DFT results

a single Cu adatom at a close-packed step, with Ru in every second site of its edge, of Cu(100)
functional: transition-state theory on r2SCAN+rVV10 with PBEsol's prefactor
remark: this method missed its lab check on barriers; the added element's arrangement is assumed
jump rate per path over the step edge to the lower terrace at 25 °C: 0.34 s⁻¹
jump rate per path over the step edge to the lower terrace at 100 °C: 140 s⁻¹
jump rate per path over the step edge to the lower terrace at 250 °C: 140000 s⁻¹
jump rate per path over the step edge to the lower terrace at 400 °C: 6.2e+06 s⁻¹

single Ir adatom at an A-type step on Ir(111) with Co in every other edge site
functional: transition-state theory on RPBE with PBEsol's prefactor
remark: the same calculation in r2SCAN+rVV10 missed its lab check on barriers; the adatom is metastable, as it's lower once it enters or rearranges the surface; the added element's arrangement is assumed
jump rate per path over the step edge to the lower terrace at 25 °C: 4.7 s⁻¹
jump rate per path over the step edge to the lower terrace at 100 °C: 1000 s⁻¹
jump rate per path over the step edge to the lower terrace at 250 °C: 480000 s⁻¹
jump rate per path over the step edge to the lower terrace at 400 °C: 1.5e+07 s⁻¹

lone molybdenum adatom at a close-packed step on Mo(110) whose edge has indium in every second site
functional: transition-state theory on RPBE with r2SCAN+rVV10's prefactor
remark: the same calculation in r2SCAN+rVV10 missed its lab check on barriers; the adatom is metastable, as it's lower once it enters or rearranges the surface; the added element's arrangement is assumed
jump rate per path over the step edge to the lower terrace at 25 °C: 1.6e-21 s⁻¹
jump rate per path over the step edge to the lower terrace at 100 °C: 1e-14 s⁻¹
jump rate per path over the step edge to the lower terrace at 250 °C: 5.5e-07 s⁻¹
jump rate per path over the step edge to the lower terrace at 400 °C: 0.011 s⁻¹

single Ru adatom at a B step (with a triangular microfacet) of Ru(0001), with Mg in every third edge site
functional: transition-state theory on r2SCAN+rVV10 with PBEsol's prefactor
remark: this method missed its lab check on barriers; the adatom is metastable, as it's lower once it enters or rearranges the surface; the program warned about an electronic state; functionals disagree on its spin; the slab's magnetism may be an artefact; the added element's arrangement is assumed
jump rate per path over the step edge to the lower terrace at 25 °C: 0.0051 s⁻¹
jump rate per path over the step edge to the lower terrace at 100 °C: 4.7 s⁻¹
jump rate per path over the step edge to the lower terrace at 250 °C: 11000 s⁻¹
jump rate per path over the step edge to the lower terrace at 400 °C: 860000 s⁻¹

isolated Mo adatom on Rh(111) at an A step (square microfacet)
functional: transition-state theory on PBEsol
remark: the same calculation in r2SCAN+rVV10 missed its lab check on barriers; the adatom is metastable, as it's lower once it enters or rearranges the surface
jump rate per path over the step edge to the lower terrace at 25 °C: 3.2e-09 s⁻¹
jump rate per path over the step edge to the lower terrace at 100 °C: 5.4e-05 s⁻¹
jump rate per path over the step edge to the lower terrace at 250 °C: 3.6 s⁻¹
jump rate per path over the step edge to the lower terrace at 400 °C: 1700 s⁻¹